Relaxed structures from a DFT study of these cases:
- the reaction Ga(SCH3)2* + F* + CH3SH(g) → Ga(SCH3)3* + HF(g) at a top Ga atom (originally bonded to 5 F) on GaF3(01-12) at its fivefold site
- the reaction Ga(SCH3)3* → Ga vacancy + Ga(SCH3)3(g) at a top Ga atom (originally bonded to 5 F) on GaF3(01-12) at its fivefold site
- the reaction Ga* + 3 F* → Ga vacancy + GaF3(g) at a top Ga atom (originally bonded to 5 F) on GaF3(01-12) at its fivefold site
- the reaction Ga* + 3 F* + 3 CH3SH(g) → Ga vacancy + Ga(SCH3)3(g) + 3 HF(g) at a top Ga atom (originally bonded to 5 F) on GaF3(01-12) at its fivefold site
- the vacancy left by removing a top Ga atom (originally bonded to 5 F) and 3 F on GaF3(01-12) at its fivefold site
- the etch reaction GaF3(s) + 3 CH3SH(g) → Ga(SCH3)3(g) + 3 HF(g) of bulk GaF3 (R-3c)
- a top Ga atom (originally bonded to 5 F) carrying 2 SCH3 (the surface has 2 F fewer) on GaF3(01-12) at its fivefold site
- a top Ga atom (originally bonded to 5 F) carrying 3 SCH3 (the surface has 3 F fewer) on GaF3(01-12) at its fivefold site

They can include metastable forms and reference structures, such as a clean host or a free molecule. Learned potentials proposed many of the starting structures, and made any amorphous part.

A slab (C3F141Ga48H9S3), relaxed in r2SCAN+rVV10 with the first 56 atoms held:
204
Lattice="14.2072 0 0 0.9766 14.1736 0 0 0 30" pbc="T T F"
F 6.819 0.623 6
F 13.922 0.623 6
F 3.511 4.167 6.001
F 10.614 4.166 6
F 7.306 7.71 6
F 14.411 7.71 6
F 3.999 11.253 6
F 11.103 11.253 6
F 2.131 0.551 7.268
F 9.235 0.551 7.268
F 4.355 1.89 7.332
F 11.459 1.89 7.331
F 5.927 4.095 7.269
F 13.031 4.095 7.268
F 1.047 5.433 7.332
F 8.151 5.433 7.331
F 2.62 7.638 7.269
F 9.723 7.638 7.268
F 4.843 8.977 7.332
F 11.947 8.977 7.331
F 6.415 11.182 7.269
F 13.519 11.181 7.269
F 1.536 12.52 7.332
F 8.639 12.52 7.331
Ga 0.254 0.226 7.605
Ga 7.357 0.226 7.605
Ga 4.05 3.77 7.606
Ga 11.153 3.77 7.605
Ga 0.742 7.313 7.606
Ga 7.846 7.313 7.605
Ga 4.538 10.857 7.606
Ga 11.642 10.857 7.605
Ga 3.792 0.278 8.02
Ga 10.896 0.278 8.02
Ga 0.484 3.821 8.02
Ga 7.588 3.821 8.02
Ga 4.28 7.365 8.02
Ga 11.384 7.365 8.02
Ga 0.973 10.908 8.02
Ga 8.076 10.908 8.02
F 7.137 2.047 8.249
F 14.241 2.047 8.249
F 2.252 3.317 8.225
F 9.355 3.317 8.225
F 3.829 5.591 8.25
F 10.933 5.591 8.249
F 6.048 6.86 8.226
F 13.151 6.86 8.225
F 7.626 9.134 8.249
F 14.729 9.134 8.25
F 2.74 10.403 8.226
F 9.844 10.403 8.225
F 4.318 12.678 8.249
F 11.421 12.678 8.249
F 6.536 13.947 8.225
F 13.639 13.947 8.225
F 4.591 3.437 9.453
F 11.659 3.46 9.494
F 1.231 7.034 9.517
F 8.319 7.027 9.509
F 5.064 10.534 9.466
F 12.168 10.529 9.451
F 1.763 14.061 9.461
F 8.857 14.065 9.457
F 3.41 0.877 9.711
F 10.518 0.872 9.709
F 7.236 4.435 9.705
F 14.331 4.409 9.707
F 10.995 7.945 9.712
F 3.935 8.005 9.696
F 7.688 11.494 9.714
F 14.783 11.556 9.688
F 5.766 0.884 10.846
F 8.131 2.232 10.84
F 2.492 4.408 10.85
F 13.332 7.966 10.816
F 1.532 9.363 10.795
F 10.039 11.517 10.837
F 12.881 0.845 10.863
F 1.038 2.212 10.864
F 9.604 4.424 10.924
F 4.843 5.791 10.874
F 11.936 5.763 10.94
F 2.95 11.534 10.854
F 5.293 12.875 10.882
F 12.393 12.863 10.86
F 6.251 7.984 10.96
F 8.589 9.323 10.964
Ga 0.48 0.451 11.206
Ga 7.576 0.471 11.199
Ga 4.291 4.01 11.196
Ga 4.744 11.097 11.208
Ga 11.843 11.088 11.191
Ga 11.411 3.99 11.293
Ga 8.064 7.542 11.312
Ga 0.93 7.582 11.343
Ga 1.189 11.069 11.418
Ga 4.027 0.478 11.471
Ga 11.127 0.456 11.468
Ga 0.744 4.009 11.467
Ga 7.847 4.009 11.454
Ga 4.488 7.566 11.452
Ga 11.641 7.554 11.484
Ga 8.299 11.115 11.479
F 9.314 0.04 11.826
F 3.754 2.299 11.845
F 10.84 2.26 11.849
F 13.167 3.512 11.81
F 6.033 3.568 11.792
F 0.426 5.797 11.849
F 2.74 7.114 11.799
F 9.829 7.086 11.803
F 11.325 9.399 11.813
F 6.484 10.704 11.846
F 13.593 10.705 11.817
F 8.002 12.947 11.825
F 2.222 0.054 11.851
F 7.512 5.818 11.85
F 4.22 9.399 11.868
F 0.954 12.907 11.86
F 0.074 1.073 12.996
F 7.185 1.121 12.966
F 3.956 4.636 12.972
F 0.632 8.268 12.955
F 4.349 11.739 12.989
F 11.445 11.755 12.964
F 11.186 4.517 13.101
F 7.674 8.101 13.118
F 4.548 0.119 13.241
F 11.671 0.071 13.232
F 1.272 3.538 13.204
F 8.379 3.631 13.192
F 1.755 10.776 13.218
F 8.845 10.854 13.237
F 4.937 7.249 13.295
F 12.203 7.305 13.265
F 10.074 8.441 13.959
F 1.876 5.869 14.295
F 13.848 11.756 14.328
F 9.582 1.047 14.404
F 2.471 1.068 14.447
F 4.961 2.407 14.448
F 12.059 2.373 14.374
F 6.344 4.58 14.353
F 8.633 6.03 14.403
F 6.727 11.737 14.398
F 9.144 13.136 14.479
Ga 4.562 4.212 14.63
F 13.516 4.718 14.595
F 5.348 9.552 14.635
Ga 12.023 11.413 14.645
Ga 7.768 0.757 14.653
Ga 0.66 0.886 14.693
F 12.345 9.618 14.657
Ga 4.95 11.358 14.663
F 2.014 13.194 14.718
Ga 8.458 7.85 14.832
Ga 11.695 4.157 14.898
Ga 1.448 11.442 14.911
Ga 11.38 0.723 15.034
Ga 8.131 4.265 15.007
Ga 1.175 4.384 14.966
Ga 11.481 7.789 15.002
Ga 4.293 0.694 15.075
Ga 4.934 7.672 15.093
Ga 8.521 11.396 15.076
F 11.17 5.945 15.181
H 0.597 7.222 15.221
F 9.89 3.678 15.251
H 14.464 8.943 15.281
F 3.257 10.954 15.327
F 6.135 0.259 15.381
F 7.608 2.401 15.438
F 2.978 3.667 15.363
F 8.048 9.588 15.376
F 10.381 10.999 15.418
F 13.266 0.361 15.451
F 0.582 2.531 15.505
F 4.522 5.833 15.526
F 4.785 13.022 15.457
F 11.962 13.046 15.473
F 6.698 7.429 15.557
C 14.576 8.051 15.884
F 3.65 8.223 16.115
F 9.785 7.755 16.181
F 0.857 10.973 16.474
F 7.768 4.801 16.64
H 1.138 8.193 16.638
F 10.957 1.237 16.659
F 3.891 1.26 16.684
F 8.125 11.962 16.682
S 12.984 7.83 16.757
S 12.166 3.837 17.182
S 1.276 5.143 17.205
H 10.02 4.906 17.625
Ga 13.316 5.723 17.674
H 2.328 3.113 17.88
H 10.043 3.154 17.961
H 0.562 2.998 18.123
C 10.589 4.089 18.058
C 1.436 3.635 18.224
H 10.837 4.291 19.098
H 1.557 3.959 19.254
F 13.124 5.94 19.407
